Task: estimate the DD-PBE0 on HSE06 geometries result for N on the O site adjacent to Nb on the Hf site in baddeleyite-type HfO2 (charge -1, spin 1/2, on the O site with 4 Hf at a mean 2.20 Å, about C1 symmetry, nucleus: O with 2 Hf at 2.03 to 2.12 Å and 1 Nb at 2.10 Å, 2.1 Å from the atom with the most spin) (remark: the sign means little, as η is near 1).
Answer: ¹⁷O quadrupole coupling constant 1.33 MHz